Calculated properties

GaSnTaO6 (P42nm)
functional: r2SCAN0
theoretical band gap: 5.16 eV

La4FeGa3O12 (R-3c)
functional: r2SCAN+U
net moment: 0.00 μB/atom

Mn3Rh4Pd2In2Sn (Pmmn)
functional: DFT (r2SCAN)
largest atomic moment: 4.10 μB
magnetisation: 0.87 T
size of the spin polarisation at Fermi level: 14 %
lead of parallel spins over the best other order: 7 meV per magnetic atom

MgIr2O6 (P321), neutral O vacancy, O-rich
functional: DFT (r2SCAN)
defect formation energy: 3.26 eV

Sc2Nb2AlC2Cl (P63/mmc)
functional: DFT (r2SCAN)
theoretical band gap: 0.00 eV

Mg14SnSe16 (I4/mmm)
functional: r2SCAN+rVV10
energy of formation: -1.35 eV/atom

θ-CuAl2
functional: DFT (r2SCAN)
density: 4.52 g/cm³
energy above competing phases: 52 meV/atom
cohesive energy: 3.85 eV/atom
states at Fermi level: 0.32 per eV per atom
observed: density = 4.357 g/cm³ (C16)

Y2HfTa2Ge4 (P21)
functional: DFT (r2SCAN)
mean energy of a set of vacancies: 2.18 eV

CaY2HfTe6 (C2/m)
functional: DFT (r2SCAN)
density: 5.60 g/cm³
energy above competing phases: 40 meV/atom
cohesive energy: 4.52 eV/atom

Cu2CdSiTe4 (Pmn21)
functional: DFT (r2SCAN)
density: 5.77 g/cm³
energy above competing phases: 13 meV/atom
cohesive energy: 3.05 eV/atom
observed: Cu2CdSiTe4 (stannite, I-42m): density = 5.86 g/cm³ (300 K, X-ray)

Na5Y4Si4O17 (I-4)
functional: DFT (r2SCAN)
bulk modulus: 115 GPa

GeAs (P-6m2)
functional: vdW-DF-cx
density: 5.20 g/cm³
energy above competing phases: 31 meV/atom
states at Fermi level: 0.09 per eV per atom
observed: GeAs (tetragonal high-pressure phase (distorted NaCl), quenched, I4mm): density = 6.1 g/cm³ (X-ray density)